## CaMgSn₂O₆ (R3)
RPA@r2SCAN results
mixing energy relative to CaSnO₃ and MgSnO₃ in the R3̄ structure: 14.22 meV per atom